crystal	space group	functional	remark	formation energy [eV atom⁻¹]
La4SbAs2Te	No. 10	DFT (PBEsol)	-	-1.5
PbSnZnSe3	No. 156	WC	doubtful: it includes the strain energy of another functional's geometry	-0.4
Ba3GeO	No. 221	DFT (PBEsol)	-	-1.3
TaCuTe2	P21/m	OFR2	doubtful: it includes the strain energy of another functional's geometry	-0.3
H3PSe4	No. 8	RPA@r²SCAN	-	0.0
Ta2Mn2Cr3Ru	No. 47	MACE-MPA-0 (machine-learned potential)	-	0.0
PbSnTe2	No. 1	rev-vdW-DF2	-	-0.3
RbKC2	No. 9	HSE06 hybrid DFT	-	0.3
Be2CdHgSe4	No. 121	HSE06 hybrid DFT	-	-0.7
Mg4Sn3GeP8	P1	DFT (PBEsol)	-	-0.3
WRu4NiAl2	R-3m	SevenNet-l3i5 (machine-learned potential)	-	-0.4
Ti2MnPt2CoAl2	No. 5	HSE06 hybrid DFT	not the ground state; doubtful: it includes the strain energy of another functional's geometry	-0.8
Zr2V2Ge3	No. 12	N12	doubtful: it includes the strain energy of another functional's geometry	-0.5
HfPtO4	No. 109	rev-vdW-DF2	-	-2.1
SrTlO3	Pm-3m	RPA@r²SCAN	-	-1.3
Hf3Zr2In3	No. 71	DFT-LDA	doubtful: it includes the strain energy of another functional's geometry	-0.2
USn	No. 166	r2SCAN meta-GGA	-	0.0
Ge3PbC6	No. 160	rev-vdW-DF2	-	0.8
Mo5Ag2	No. 12	optB88-vdW	doubtful: it includes the strain energy of another functional's geometry	0.4
Mg3RuPd2Si3	P-62m	DFT (PBEsol)	-	-0.5
CuTi2Te4	No. 12	r2SCAN meta-GGA	-	-0.6
AlInPSb	No. 6	r2SCAN meta-GGA	-	-0.3
Pb3MgS4	P4/mmm	DFT (PBEsol)	-	-0.7
Ba2SnIn	Cm	DFT-LDA	doubtful: it includes the strain energy of another functional's geometry	-0.4